Calculated properties

With PBE0-D3(BJ)//ωB97X-D3(BJ), we obtain for the gas-phase dissociative electron attachment e⁻ + Ru(NMe2)2 → Ru(NMe2) + NMe2⁻ (remark: not checked against measurements) a thermodynamic energy threshold E_thr at 0 K of 2.41 eV.
With rev-vdW-DF2, we obtain for CHCHCHCH adsorbed on the Ru(0001) surface a shortest adsorbate-to-substrate C–Ru bond distance of 2.06 angstrom, a shortest adsorbate-to-substrate H–Ru bond distance of 2.00 angstrom, a max. C-H bond length (adsorbate) of 1.15 angstrom and a longest C-C bond length in the adsorbate of 1.46 angstrom.
With DFT (r2SCAN), we obtain for W at the coincidence interface of Mo(110) with Si-terminated 3C-SiC(111) (one solute atom per 0.84 nm², matched at 6:5 surface cells, rotated by 19.5°, SiC strained by 2.3% and 0.2%) (remark: this method missed its lab check; an idealized interface, with no sites tried inside the SiC; includes a transfer of charge that parted faces wouldn't have) a Rice-Wang embrittlement energy per solute atom, signed negative for embrittlers and positive for cohesion enhancers, solute ending up on the SiC fracture surface of 2.30 eV and a W_sep(segregated) − W_sep(clean) per unit area, solute on the SiC fracture surface of 0.44 J/m2.
With binary-encounter-Bethe (BEB) theory on Hartree-Fock orbitals with an ωB97M-V threshold, we obtain for gaseous Mo(NtBu)2(OH) (name: bis(tert-butylimido)(hydroxo)molybdenum) (remark: not checked against measurements; Hartree-Fock's electronic state may differ from DFT's) an electron-impact total ionization cross section (TICS) at 50 eV of 28.0 Å², an electron-impact total ionization cross section (TICS) at 70 eV of 30.2 Å², an electron-impact total ionization cross section (TICS) at 100 eV of 29.8 Å², an electron-impact total ionization cross section (TICS) at 200 eV of 24.1 Å², an electron-impact total ionization cross section (TICS) at 500 eV of 14.3 Å² and an electron-impact total ionization cross section (TICS) at 1000 eV of 8.73 Å².
With HSE06 ΔSCF on r2SCAN+rVV10 geometries, we obtain for a C atom (in a molecule with no bond to the surface; bonded to 2 H and 2 C; one of 2 alike) of intact adsorbed BuNH2 on amorphous SiO2 with 4.1 OH per nm² (coverage 0.69 per nm²) (remark: its lab check passed, but had no case like this; one small patch, and a learned potential made the glass; the surface is metastable, as it has a lower form) a C 1s core-electron binding energy (CEBE) from the adsorbate-free substrate's vacuum level on a scale anchored to one measured line of 289.89 eV.
With DFT (r2SCAN), we obtain for an isolated 1.29 nm thick (100) slab of AlNi [Pm-3m] (9 atomic layers, both faces Al-terminated, 300 K, current along [011]) (remark: not checked against measurements) a ballistic conductance per unit width at E − E_F = -0.2 eV of 17.0 G₀/nm, a ballistic conductance per unit width at E − E_F = -0.1 eV of 15.9 G₀/nm, a ballistic conductance per unit width at E − E_F = +0.1 eV of 16.8 G₀/nm and a ballistic conductance per unit width at E − E_F = +0.2 eV of 17.7 G₀/nm.
With rev-vdW-DF2, we obtain for the reaction CH3C(CH3)NH2* → CH3C(CH3)NH* + H* on Rh(111) (remark: this method missed its lab check) a transition-state energy relative to the adsorbed reactant of 1.21 eV.
Calculations on the gas-phase dissociation BMe2(StBu) → BMe(StBu) + CH3 with ωB97M-V//ωB97X-D3(BJ) (remark: not checked against measurements) yield a D_0 of 4.26 eV.
With RPBE//r2SCAN+rVV10, we obtain for the reaction 1/2 H2(g) → H(surface) on H-covered Cu(110) at a coverage of 1.4 H atoms/nm², starting from the clean surface (0.72 nm² cell) (remark: r2SCAN+rVV10 missed its lab check) a ΔE_r averaged over coverage from 0 to this value of 0.02 eV.
Calculations on a substitutional As impurity at the O site in monoclinic O2Zr [P21/c] (in its lowest form at each charge) with hybrid DFT (HSE06) (remark: not checked against measurements) yield a ΔE_form at ε_vol = -1.5% (hydrostatic), q = +1, E_F at VBM of 257 meV, a ΔE_form at ε_vol = +1.5% (hydrostatic), q = +1, E_F at VBM of -249 meV, a formation enthalpy change of the defect in charge state +1 with -2% equibiaxial strain in the (001) plane, Fermi energy at the valence-band edge of 426 meV, a formation enthalpy change of the defect in charge state +1 with +2% equibiaxial strain in the (001) plane, Fermi energy at the valence-band edge of -467 meV, a formation energy relative to the unstrained crystal at -1% strain under [100] uniaxial stress, charge +1, Fermi energy at the valence band edge of 136 meV and a formation energy relative to the unstrained crystal at +1% strain under [100] uniaxial stress, charge +1, Fermi energy at the valence band edge of -133 meV.
With r2SCAN on r2SCAN+rVV10 geometries, we obtain for the reaction Si-O + NH3 → Si-NH2 + H-O of one molecule with one Si-O bond in B/P co-doped amorphous silica (3 B and 2 P per 14 Si, Si28B6P4O75 supercell) (at one 1.61 Å bond picked as typical, with the attacked Si bonded to 4 O, and the leaving O to 2 Si at an angle of 150° to the bond) (remark: not checked against measurements; the glass is a bond-switching model; other bonds change too) an insertion energy of the intact molecule from the gas phase to a site beside the bond in the empty glass of -0.14 eV.
With DFT (r2SCAN), we obtain for Cd on Si's site in diamond cubic Si [Fd-3m] (in its lowest form at each charge) a min eig(P_ij), elastic dipole tensor, q = -1, E_F − E_VBM = 0 (positive for expansion) of 0.8 eV, an elastic dipole P_mid (intermediate eigenvalue, positive for outward expansion of the crystal), charge -1, E_F = VBM of 8.3 eV and a maximum eigenvalue of the elastic dipole tensor P_ij for q = -1 and E_F = E_VBM (positive = expansive) of 8.3 eV.
With ωB97X-D3(BJ), we obtain for TaI5 + Si2H6 → Ta(SiH3)I4 + SiH3I (silylation, gas phase) an interatomic distance R(Ta-Si) of the newly created bond in the first product of 2.61 angstrom, a Mayer bond order between the newly bonded Ta and Si atoms in the first product of 0.95, a Hirshfeld atomic charge of tantalum in product 1 of 0.29 e, a Si-I distance (new bond, second product) of 2.42 angstrom, a second-product Mayer bond order for the newly created Si–I bond of 1.14 and a q(Si) (Hirshfeld, second product) of 0.28 e.
With transition-state theory on r2SCAN-D4//PBE0-D3(BJ), we obtain for the gas-phase reaction Ta(OEt)5 + H2 → TaH(OEt)4 + EtOH (remark: not checked against measurements; the saddle lies below the separated products) a common logarithm of the pseudo-unimolecular rate constant in s⁻¹ at 200 °C with the co-reactant at 100 Pa of -8.2, a common logarithm of the pseudo-unimolecular rate constant in s⁻¹ at 300 °C with the co-reactant at 100 Pa of -6.1 and a common logarithm of the pseudo-unimolecular rate constant in s⁻¹ at 400 °C with the co-reactant at 100 Pa of -4.7.
With r2SCAN with semicore states, we obtain for a Zn atom (bonded to 4 O at 1.92 to 1.99 Å) (the higher in coupling of 2 such) in low-density amorphous InGaZnO4 (5.53 g/cm³) (defect-free, quenched sample 6) (remark: such values missed their lab check; a learned potential made the glass) a ⁶⁷Zn quadrupolar coupling constant C_Q of -8.8 MHz.
With r2SCAN-D4//ωB97X-D3(BJ), we obtain for WOCl4 + Si2H6 → WH(O)Cl3 + SiH3SiH2Cl (gas-phase ligand exchange) (remark: not checked against measurements; part of the path wasn't followed, so the barrier may be higher) a ΔH‡ (298 K, singlet path, vs. separated reactants) of 80.1 kJ/mol.
Calculations on an intermediate of the gas-phase silylation Pt(MeCp)(CH3)3 + SiH2Cl2 → Pt(SiHCl2)(MeCp)(CH3)2 + CH4 (singlet, whose only reacting bonds are the old Pt-C and the new Pt-Si) with ωB97M-V//ωB97X-D3(BJ) (remark: not checked against measurements) yield a ΔH(298 K) relative to separated reactants of 106.0 kJ/mol.
With DD-PBE0 on HSE06 geometries, we obtain for Fe on Hf's site in monoclinic HfO2 [P21/c] (charge 0, spin 2, about C1 symmetry, nucleus: O with 1 Fe at 2.03 Å and 3 Hf at 2.18 to 2.30 Å, 2.03 Å from the atom with the most spin) (remark: the ground state is unsure) a ¹⁷O hyperfine coupling (A_xx + A_yy + A_zz)/3 of -3.50 MHz, an anisotropic part b of the ¹⁷O hyperfine interaction (A∥ = a_iso + 2b) of 1.79 MHz, a C_Q(¹⁷O) of -4.13 MHz and a N↑ − N↓ in the atom's Voronoi cell of -0.023 electrons.
With HSE06 on r2SCAN+rVV10 geometries, we obtain for t-HfO2 (space group P42/nmc) co-doped with 6.25% Y and 6.25% Sc on cation sites plus 3.12% compensating V_O per O site (stress-free, one quasi-random Hf28Y2Sc2O62 cell) (remark: the same calculation in r2SCAN+rVV10 missed its lab check; the tetragonal cell is distorted, and is tetragonal only on average) an E − E_Pca2_1 of -8.9 meV per formula unit.
With HSE06 (relaxed in HSE06), we obtain for a-InGaZnO (In:Ga:Zn = 4:2:3) with one O atom replaced by F (at an O site originally bonded to Ga at 1.88 Å, Zn at 2.05 Å, Zn at 2.06 Å, In at 2.41 Å, Fermi level at the conduction band minimum, against ½F2 and ½O2) (remark: a learned potential made the glass; not checked against measurements; one site in one model) a ΔE_f (charge +1) of -0.37 eV and a ΔE_f (charge -1) of 0.75 eV.
With PBEsol with a finer k-mesh on r2SCAN+rVV10 geometries, we obtain for a shorted MIM capacitor with a wurtzite AlN(0001) dielectric and Rh(110) electrodes (8 cation planes thick, fcc Rh strained to fit the film, abrupt single-domain model) (remark: the same calculation in HSE06 missed its lab check) an electron barrier height for polarization directed away from the interface of 3.03 eV, an n-type Schottky barrier with polarisation pointing towards the interface of 2.10 eV, a hole barrier height for polarization directed away from the interface of 1.15 eV and a hole Schottky barrier height with polarization pointing toward the interface of 2.09 eV.
Calculations on Sc on B's site in h-BN [P63/mmc] with r2SCAN+rVV10 yield a no. of unpaired electrons for defect charge +1 of 1, a no. of unpaired electrons for defect charge 0 of 0.0, a no. of unpaired electrons for defect charge -1 of 1 and an on-site magnetic moment of Sc in the -1 charge state, integrated over the PAW sphere of 0.21 μB.
With rev-vdW-DF2, we obtain for the reaction SiCl* → Cl* + Si* on Si-terminated Mo3Si(110) (remark: this method missed its lab check) a transition-state energy relative to the adsorbed reactant of 0.24 eV.
With DFT-PBEsol, we obtain for wurtzite GaN with B on 4.17% of the cation sites ((0001) film at +2% biaxial strain, one quasi-random Ga46B2N48 cell) (remark: not checked against measurements) a kt2 (electromechanical coupling) of 2.5 %.